Simulation summary

formula  system  method  remark  ¹⁷O quadrupolar coupling constant C_Q [MHz]
low-density a-InGaZnO4 (ρ = 5.24 g/cm³)  O atom (bonded to 3 In and 1 Ga; to 3 In without the defect; 3.94 Å from the defect) at interstitial H (charge -1; as a hydroxyl; nearest metals Zn at 2.5 Å, In at 2.7 Å, In at 2.9 Å, Zn at 3.0 Å and In at 3.4 Å)  LAK on r2SCAN geometries  such values missed their lab check; a learned potential made the glass; the structure isn't a minimum in HSE06; it may ionize in a larger cell; metals trap two of the electrons, and in HSE06 such forms are almost never as stable as charge +1  1.70